Ag16Ca6N(100) surface (space group Im-3m), terminated by half a layer of Ca2Ag4 over 4 Ag by r²SCAN => work function 3.40 eV
A15 V3As (space group Pm-3n), (110) surface, ending in half a plane of As over V by r²SCAN => work function 4.10 eV
EuAuIn2 (space group Cmcm), (001) surface, ending in In over In by r²SCAN => work function 4.16 eV
Ge2HoRh2(103) surface (space group I4/mmm), terminated by Rh over Ge by r²SCAN => work function 4.39 eV
AlCSc2Y(001) surface (space group P4/mmm), terminated by Sc2C over YAl by r²SCAN => work function 3.53 eV
CdPPd5(100) surface (space group P4/mmm), terminated by half a layer of Pd2Cd over Pd3P by r²SCAN => work function 4.48 eV
3C-silicon carbide(100) surface (space group F-43m), terminated by Si over C by r²SCAN => work function 5.57 eV; vs experimental value: SiC (3C, F-43m): work function 5.2 eV (300 K)
Ru2Al3 (space group I4/mmm), (101) surface, ending in half a plane of Al over Al and Ru by r²SCAN => work function 4.16 eV
L10 NiPt(001) surface (space group P4/mmm), terminated by Pt over Ni by r²SCAN => work function 5.52 eV
ZrGe (space group Pnma), (100) surface, ending in Ge over Zr by r²SCAN => work function 4.75 eV
CaFeMnP2(101) surface (space group I-4m2), terminated by Mn over P by r²SCAN => work function 3.82 eV
Co7Fe9(100) surface (space group Pm-3m), terminated by 4 Fe over FeCo3 by r²SCAN => work function 3.74 eV
Ba5Mo2N7 (space group P-1), (001) surface, ending in MoN over BaN by r²SCAN => work function 3.04 eV
Bi2TiZr6(11-20) surface (space group P-62m), terminated by 2 Zr over TiBi2 by r²SCAN => work function 3.55 eV
9R copper(01-12) surface, terminated by Cu over Cu by r²SCAN => work function 4.59 eV; vs experimental value: Cu (Fm-3m): work function 4.7 eV (approximate value, photoelectric)
pyrite-type palladium diantimonide(111) surface, terminated by half a layer of Sb over 3 Sb by r²SCAN => work function 4.53 eV
Ag5AuY6(001) surface (space group Cmmm), terminated by 3 Ag over 3 Y by r²SCAN => work function 3.98 eV
CoNiSi4(10-11) surface (space group R-3m), terminated by half a layer of Ni over Si by r²SCAN => work function 4.55 eV
D019 Ir3W(0001) surface, terminated by Ir3W over Ir3W by r²SCAN => work function 5.42 eV
AgIrLa2Zn(10-1) surface (space group P2_1/m), terminated by LaAg over La by r²SCAN => work function 2.80 eV
C4TaTi4(110) surface (space group I4/m), terminated by TiC over C by r²SCAN => work function 3.88 eV
La3MgBi5 (space group P63/mcm), (10-11) surface, ending in Bi over La by r²SCAN+rVV10 => work function 3.81 eV
V6O13 (space group Fmmm), (012) surface, ending in 0.5 O (out of VO) over V by r²SCAN => work function 5.51 eV
As3W2(20-1) surface (space group C2/m), terminated by As over W by r²SCAN => work function 4.18 eV
CuLaPd(10-10) surface (space group P-6m2), terminated by Cu over Pd by r²SCAN => work function 4.32 eV
Zr4Co4Ge7 (space group I4/mmm), (110) surface, ending in half a plane of Ge over 2 Ge and Zr by r²SCAN => work function 4.59 eV
EuInPt4(100) surface (space group F-43m), terminated by half a layer of Eu over 2 Pt by r²SCAN => work function 3.35 eV
CoGa5(001) surface (space group I4/mcm), terminated by 2 Ga over Co by r²SCAN => work function 4.59 eV
ErMgPd(11-20) surface (space group P-62m), terminated by half a layer of Mg over 2 Er by r²SCAN => work function 2.99 eV
Ir3Sn7(211) surface (space group Im-3m), terminated by 4 Sn over 2 Sn by r²SCAN => work function 4.39 eV
FePt4(101) surface (space group I4/m), terminated by Pt over Pt and Pt by r²SCAN => work function 5.48 eV
MnP-type PtGe (space group Pnma), (001) surface, ending in Ge over Pt by r²SCAN => work function 4.76 eV